Calculated properties

Within HSE06, Ca on Hf's site next to S on O's site in monoclinic HfO2 (P21/c) (charge +1, spin 1/2, on the O site with 3 Hf at a mean 2.08 Å, about C1 symmetry, nucleus: O with 1 S at 2.09 Å and 3 Hf at 2.15 to 2.20 Å, 2.09 Å from the atom with the most spin) (remark: this charge is never the stable one) is found to have a principal ¹⁷O hyperfine value (smallest in size) of -16.6 MHz, a principal ¹⁷O hyperfine value (middle in size) of -17.5 MHz, a principal ¹⁷O hyperfine value (largest in size) of -136 MHz and a core-polarization part of the isotropic ¹⁷O hyperfine coupling of 33.5 MHz.